| Crystal | Symmetry | System | Functional | Result | experiment |
|---|---|---|---|---|---|
| hcp Cd | P63/mmc | - | DFT (r2SCAN) | lowest zone-center optical phonon frequency (negative if imaginary) 36.47 cm^-1 | - |
| Cd5BeSe6 | #164 | - | PET-OMAD-S (machine-learned potential) | lowest zone-center optical phonon frequency (negative if imaginary) -170.8 cm^-1 | - |
| Be2LaN2Cl | #187 | - | DFT-PBE | lowest zone-center optical phonon frequency (negative if imaginary) -48.66 cm^-1; one-third of the trace of the high-frequency dielectric tensor 7.333; static refractive index n(0) averaged over directions 2.708 | - |
| pyrochlore Y2Hf2O7 | #227 | under 4 GPa | SevenNet-0 (machine-learned potential) | lowest zone-center optical phonon frequency (negative if imaginary) 46.64 cm^-1 | - |
| rock salt SrO | #225 | +1% strain applied along the [001] axis | DFT-PBEsol | lowest zone-center optical phonon frequency (negative if imaginary) 181.1 cm^-1; one-third of the trace of the high-frequency dielectric tensor 3.883 | unstrained SrO (Fm-3m): electronic permittivity = 3.31 (square of refractive index, labelled sodium D line) |
| CoAu2Cu | #12 | - | EAM (force field) | lowest zone-center optical phonon frequency (negative if imaginary) 86.29 cm^-1 | - |
| tetragonal BaTiO3 | P4mm | +3% biaxial strain in the (100) plane | DFT-PBEsol | lowest zone-center optical phonon frequency (negative if imaginary) -239.1 cm^-1 | - |
| Cd2PCl | P3m1 | - | DFT-PBEsol | lowest zone-center optical phonon frequency (negative if imaginary) 27.69 cm^-1 | - |
| AuCu2 | #164 | -3% strain applied along the [0001] axis | PET-OMAD-S (machine-learned potential) | lowest zone-center optical phonon frequency (negative if imaginary) 86.72 cm^-1 | - |
| stumpflite (PtSb) | - | under biaxial strain of +1% in the (11-20) plane | DFT-PBE | lowest zone-center optical phonon frequency (negative if imaginary) 47.07 cm^-1 | - |
| TiSiTe | - | isolated sheet | DFT-PBEsol | lowest zone-center optical phonon frequency (negative if imaginary) 70.08 cm^-1 | - |
| hexagonal diamond Si | P63/mmc | +2.4% uniaxial strain along [1-100] | CHGNet 0.3.0 (machine-learned potential) | lowest zone-center optical phonon frequency (negative if imaginary) 146.3 cm^-1 | - |
| Ni2PtPd | #123 | - | EAM (force field) | lowest zone-center optical phonon frequency (negative if imaginary) 90.82 cm^-1 | - |
| cinnabar (HgS) | P3221 | -1.5% biaxial strain in the (10-10) plane | PBE+D3(BJ) | lowest zone-center optical phonon frequency (negative if imaginary) 34.91 cm^-1 | - |
| Nb2Zr2TiN5 | #166 | - | MACE-MPA-0 (machine-learned potential) | lowest zone-center optical phonon frequency (negative if imaginary) 66.01 cm^-1 | - |
| Sr2PdO3 | #71 | - | DFT (r2SCAN) | lowest zone-center optical phonon frequency (negative if imaginary) -90.33 cm^-1 | - |
| SnSSe | #164 | under biaxial strain of -0.8% in the (0001) plane | PBE+D3(BJ) | lowest zone-center optical phonon frequency (negative if imaginary) 27.48 cm^-1 | - |
| ZrGeO4 | P-421m | - | rigid-ion Morse (force field) | lowest zone-center optical phonon frequency (negative if imaginary) 185.7 cm^-1 | - |
| In2SbP | #115 | lattice fixed to that of In2AsP | PET-OMAD-S (machine-learned potential) | lowest zone-center optical phonon frequency (negative if imaginary) 30.45 cm^-1 | - |
| NbAlN2 | #164 | under biaxial strain of -1.2% in the (0001) plane | DFT-PBE | lowest zone-center optical phonon frequency (negative if imaginary) 217.7 cm^-1 | - |
| Ca2ZrTiO6 | #87 | - | DFT-PBE | lowest zone-center optical phonon frequency (negative if imaginary) -133.7 cm^-1 | - |
| YSc2InN4 | #166 | - | PET-MAD-S 1.6+D3(BJ) (machine-learned potential) | lowest zone-center optical phonon frequency (negative if imaginary) 104.5 cm^-1 | - |
| B1 ZrN | - | under biaxial strain of +1.5% in the (001) plane | PET-MAD-S 1.6 (machine-learned potential) | lowest zone-center optical phonon frequency (negative if imaginary) 436.1 cm^-1 | - |
| MoTe2 | - | isolated sheet | PET-MAD-S 1.6+D3(BJ) (machine-learned potential) | lowest zone-center optical phonon frequency (negative if imaginary) 108.7 cm^-1 | - |